First-principles data

compound  symmetry  system  method  remark  result
adsorbate-free Pt(111) surface  -  ordered monolayer of the alkyne C20H38 (R-C≡CH → RCC* + ½ H2, R = octadecyl), 3.75 molecules per nm², 1 per cell  rev-vdW-DF2  not checked against measurements  reaction energy per molecule relative to the uncoated surface and gas-phase molecules (negative = favorable) -2.77 eV; reaction energy per unit area relative to the uncoated surface and gas-phase molecules (negative = favorable) -10.4 eV/nm²; φ (uncoated substrate) 5.99 eV
Ag substituting for Cu at the coincidence interface of Al-terminated θ-CuAl2(001) with two sheets of graphene  -  most stable site, one solute atom per 1.08 nm², matched at 3:20 surface cells, rotated by 15°, graphene strained by 3.5% and -0.4%  r2SCAN+rVV10  an idealized interface, with no sites tried inside the graphene  closest Ag-Al separation at the solute atom 2.58 Å; closest Ag-Cu separation at the solute atom 2.69 Å; Voronoi volume V_V of solute Ag 16.8 Å3
amorphous indium gallium oxide with an atomic In:Ga ratio of 1:2  -  O atom (bonded to 2 In and 1 Ga; 2.54 Å from the defect) at an O vacancy (charge +2; the missing O was bonded to 1 In and 2 Ga; nearest metals In at 2.4 Å, Ga at 2.5 Å, Ga at 2.6 Å, Ga at 2.8 Å and Ga at 3.2 Å)  LAK on r2SCAN geometries  such values missed their lab check; a learned potential made the glass; includes a lasting rearrangement of the glass  electric quadrupole coupling constant C_Q of the O-17 nucleus 3.87 MHz
amorphous In-Ga-Zn oxide (In:Ga:Zn = 1:2:1)  -  Ga atom (neighbours O at 1.92, 1.93, 1.98 and 2.06 Å; H at 1.66 Å; nearest metal Zn at 2.88 Å; 1.66 Å from the defect) at an O vacancy holding one H (charge +1; as H on metal; the missing O was bonded to 1 In, 1 Ga and 1 Zn; nearest metals Zn at 2.0 Å, Ga at 2.0 Å, In at 2.9 Å, Ga at 3.1 Å and Ga at 3.2 Å)  LAK ΔSCF on r2SCAN geometries  not checked against measurements; a learned potential made the glass; without the cell's charged background, about 0.2 eV higher per unit of positive charge  E_B(Ga 2p) − ⟨E_B(Ga 2p, defect-free film)⟩ 0.43 eV
Zr(OH)4(H2O)2 + C4H7NO4 = Zr(C4H5NO4)(OH)2(H2O)2 + 2 H2O (aqueous)  -  ligand, in any protonation state: L-aspartate  r2SCAN-D4/SMD//B3LYP-D4 with 12 explicit outer waters  not checked against measurements, and ωB97M-V/SMD's mean absolute error on binding constants is 2.5 log units  log K_eq at 25 °C 5.7
Ge4SeS3  P-1  F_S, an ordered alloy, on the 2i site with 3 Ge neighbours at a mean 2.44 Å  r2SCAN+rVV10 with HSE06 band edges  such peaks were too low in GaN; this method missed its lab check on levels  luminescence band maximum for radiative capture of an electron by the defect with charge 0 0.63 eV
bare Mo(110) slab  -  intact adsorbed TaF5, coverage 0.89 per nm²  r2SCAN on r2SCAN+rVV10 geometries  partly dissociated, with a bond stretched by over 18%  adsorbate-modified work function 4.93 eV
NiSi(010) (clean surface, Pnma indexing, b = shortest axis)  -  O atom (bonded to C; O-C 1.14 Å; one of 3 alike) of intact adsorbed dicobalt hexacarbonyl tert-butylacetylene, coverage 0.44 per nm²  PBEsol ΔSCF on r2SCAN+rVV10 geometries  its lab check passed, but had no case like this; the thin slab distorts; the surface is metastable, as it has a lower form; partly dissociated, with a bond stretched by over 18%; a bond of the surface opens; a charge-transfer final state, so the main line may lie higher  O 1s core-level binding energy relative to E_F (calibrated against one experimental peak) 532.79 eV